HSE06 on r2SCAN geometries gives a Zn atom (bonded to 4 O at 1.95 to 2.01 Å) in In-Zn-O in the amorphous phase (In:Zn at. ratio 2:1) (defect-free, melt-quenched sample 1) (remark: such values missed their lab check; a learned potential made the glass) a ⁶⁷Zn NMR quadrupolar coupling parameter C_Q of 14.4 MHz. r2SCAN predicts that GaN:Mg,O (layered hexagonal, planarity enforced, Mg = 4.17% of cations, O = 4.17% of anions) (fully relaxed, single Ga46Mg2N46O2 SQS) (remark: not checked against measurements) has an a lattice parameter of 3.311 angstrom and a c of 4.723 angstrom.